Calculations on hexagonal WNbS2Se2 (No. 187) with DFT-PBE yield a DOS within ~0.4 eV of EF of 0.395 states/eV per atom.